{"formula": "Ti₃Fe₃AsP₂", "sg": "P-62m", "xc": "rSCAN", "remark": "doubtful: it includes the strain energy of another functional's geometry", "energy of mixing from TiFeP and TiFeAs in the P-62m structure [meV/atom]": 10.12}